ZrCoAl in #189 by r²SCAN => imaginary dielectric function ε_2 (interband only) at 0.5 eV 31, imaginary dielectric function ε_2 (interband only) at 0.75 eV 26, imaginary dielectric function ε_2 (interband only) at 1 eV 22, imaginary dielectric function ε_2 (interband only) at 1.25 eV 28, imaginary dielectric function ε_2 (interband only) at 1.5 eV 29, imaginary dielectric function ε_2 (interband only) at 2 eV 32
BaPbF₆ in #166 by r²SCAN => G-modulus 21.7 GPa, Young's modulus (Y) 57.6 GPa, Poisson ratio (ν) 0.32, calculated density 6.00 g/cm^3, bulk modulus (K) 54.4 GPa, universal elastic anisotropy index 1.1